First-principles data

an isolated pair of neutral Be and Sn atoms (lowest electronic state found) was studied in scalar-relativistic r2SCAN, where its HOMO energy at 0.4 Å equals -6.56 eV, its HOMO energy at 0.45 Å equals -6.72 eV, its HOMO energy at 0.5 Å equals -6.89 eV, its HOMO energy at 0.6 Å equals -5.64 eV, its HOMO energy at 0.7 Å equals -5.48 eV and its HOMO energy at 0.8 Å equals -5.50 eV.